Computed values

formula  system  method  remark  result
gas-phase dissociation BH(NMe3)⁺ → BH + NMe3⁺  -  ωB97M-V//ωB97X-D3(BJ)  not checked against measurements  ΔE of dissociation at 0 K 3.07 eV
isolated slab with 8 metal-atom layers built from bulk ferroelectric Pca21 ZrO2 in the (011) orientation  polar axis c, at -1.5% biaxial strain, with 1 × (OH⁻ added on the positive face and H⁺ added on the negative face) per 37 Å² cell  r²SCAN+rVV10  not checked against measurements; rough, as the bare film leaves this phase  E_ads per charge pair put on the faces of the bare film by taking up H2O (negative if favourable) -0.930 eV
reaction in which HF, acting with the H3O⁺ cation, splits the Ti–O bond of Ti(OH)3–OSi(OH)3 (a cluster model of titanium silicate) in water  3 further explicit waters, etchant at 1 mol/L, its parts already together, a path on which the metal first binds the new group  PBE0-D3(BJ)/SMD//B3LYP-D4  this method missed its lab check; the change with temperature is unreliable; the metal has fewer neighbors than in many solids, so may react far more easily than its film; the metal may hold too few waters; ωB97M-V's barriers on metals are below measured ones; forms with a further bridge, which can be much lower, were left out  log10 of the pseudo-first-order Eyring rate constant per bond in s⁻¹ at 80 °C and 1 mol/L preassociated etchant 7.3
Sb_4 on clean β-Mo2N(001)  unreacted with the surface  DFT-PBEsol  the same calculation in r2SCAN+rVV10 missed its lab check  energy of the heaped or upright form less the flat-lying form 2.87 eV
a 4-layer stack of MoS2 in AbA CaC AcA CaC stacking  sites lettered from the bottom, anions in capitals  r²SCAN+rVV10  not checked against measurements  change in average atomic-site electrostatic potential from layer 1 to layer 2 (numbered from the bottom up) 61.9 mV; 2D electron density gained by layer 2 from layer 1 beneath it -1.79 ×10¹² cm⁻²; change in average atomic-site electrostatic potential from layer 2 to layer 3 (numbered from the bottom up) -0.2 mV; 2D electron density gained by layer 3 from layer 2 beneath it 0.03 ×10¹² cm⁻²; change in average atomic-site electrostatic potential from layer 3 to layer 4 (numbered from the bottom up) -7.3 mV; 2D electron density gained by layer 4 from layer 3 beneath it 0.06 ×10¹² cm⁻²
bare rutile SnO2(110)  etch step CH3F(g) → CH3 (on 1 O) + F (on 1 Sn) (CH3F breaking its C-F bond), 1.29 nm² cell  r²SCAN+rVV10  sensitive to the slab's thickness; charges from the smooth valence density  combined Bader charge at the saddle point of the atoms originally in the gas phase -0.05 e; total Bader charge of the gas-derived atoms in the adsorbed product state -0.11 e
the reaction AlH* → Al* + H* on Mo(110)  -  RPBE//rev-vdW-DF2  this method puts whole depositions too far uphill  reaction energy E_rxn, non-interacting separate adsorbates -0.37 eV
interstitial O at the Σ3 (112)[1-10] symmetric tilt grain boundary in fluorite CoSi2  0.96 solute atoms per nm²  DFT-PBEsol  not checked against measurements  segregation energy at the most favourable site relative to the corresponding bulk CoSi2 site, negative if bound -1.46 eV